Crystal & Symmetry & System & Functional & Remark & Result & measured \\
\hline
Pd2Pt4Ge3 & Amm2 & (010) surface, 5.8 Å film & DFT (PBE) & - & density of states within about 0.2 eV of the Fermi level 0.499 states/eV per atom & - \\
GaMnNi₂ & I4/mmm & - & DFT (PBEsol) & - & density of states within about 0.2 eV of the Fermi level 0.445 states/eV per atom; mean Fermi velocity 4.510 10⁵ m/s; spin polarisation near the Fermi level 7.08 %; largest spin moment on one atom 3.139 μB & GaMnNi2 (L2_1, Fm-3m): ordered moment = 2.74 μB (for Mn, extrapolated to 0 K, polarised neutron scattering) \\
NiSb2 & Pnnm & (010) surface, 9.5 Å film & DFT (LDA) & - & density of states within about 0.2 eV of the Fermi level 0.526 states/eV per atom & - \\
NaAlSi & P4/nmm & (100) surface, 6.1 Å film & AM05 & - & density of states within about 0.2 eV of the Fermi level 0.286 states/eV per atom & - \\
beta-nickel monoaluminide(110) slab & - & 12.3 Å thin film & revPBE & - & density of states within about 0.2 eV of the Fermi level 0.511 states/eV per atom & - \\
MoTa(010) slab & Cmmm & 13.8 Å thin film & DFT (PBEsol) & - & density of states within about 0.2 eV of the Fermi level 0.769 states/eV per atom & - \\
indium & - & (0001) film, film thickness ~14 Å & DFT (PBE) & - & density of states within about 0.2 eV of the Fermi level 0.496 states/eV per atom & - \\
CaF2-type platinum dialuminide(111) slab & - & 6.8 Å thin film & PBEsol+SOC & - & density of states within about 0.2 eV of the Fermi level 0.451 states/eV per atom & - \\
B2 OsHf(110) slab & - & 6.8 Å thin film & PW91 & - & density of states within about 0.2 eV of the Fermi level 0.849 states/eV per atom & - \\
HfV₂Si(110) slab & Fm-3m & 4.3 Å thin film & DFT (PBEsol) & doubtful & density of states within about 0.2 eV of the Fermi level 1.108 states/eV per atom & - \\
TaZrN₂ & P-3m1 & - & DFT (PBE) & - & density of states within about 0.2 eV of the Fermi level 0.404 states/eV per atom; mean Fermi velocity 4.947 10⁵ m/s & - \\
β-cobalt(110) slab & - & 12.2 Å thin film & DFT (PBEsol) & doubtful & density of states within about 0.2 eV of the Fermi level 2.568 states/eV per atom & - \\
Pb₃Sr₂(100) slab & P4/mbm & 8.4 Å thin film & r2SCAN+D3(BJ) & - & density of states within about 0.2 eV of the Fermi level 0.679 states/eV per atom & - \\
Au₂Ti(110) slab & I4/mmm & 9.7 Å thin film & DFT (LDA) & - & density of states within about 0.2 eV of the Fermi level 0.782 states/eV per atom; largest spin moment on one atom 0.002 μB & - \\
Sn₂CuAuPd & P3m1 & - & DFT (r2SCAN) & - & density of states within about 0.2 eV of the Fermi level 0.325 states/eV per atom & - \\
Si₂CGe(11-20) slab & P3m1 & 10.4 Å thin film & DFT (PBE) & - & density of states within about 0.2 eV of the Fermi level 0.180 states/eV per atom & - \\